First-principles data

Task: estimate the DD-PBE0 on HSE06 geometries result for a nearest-neighbor Mg<sub>Al</sub>–v<sub>Al</sub> pair in α-aluminum oxide in R-3c (charge -1, spin 1/2, about C1 symmetry, nucleus: Al with 6 O at 1.85 to 1.96 Å, 3.98 Å from the atom with the most spin) (remark: the ground state is unsure).
Answer: ²⁷Al quadrupolar coupling constant 2.71 MHz and Voronoi spin population of the atom 0.005 electrons